Simulation summary

MgNbIrZn (space group F-43m, no. 216)
functional: DFT-r2SCAN
effective mass of electrons: 0.39 m_e

Rb2PuO2Br4 (space group C2/m, no. 12)
functional: r²SCAN+U
Vzz at the Rb nucleus: 0.35 ×10²¹ V/m²
quadrupole asymmetry parameter for rubidium: 0.89
abs(CQ) for Rb: 1.12 MHz
highest pure quadrupole resonance frequency of rubidium: 0.631 MHz
Vzz at the O nucleus: 2.37 ×10²¹ V/m²
quadrupole asymmetry parameter for oxygen: 0.06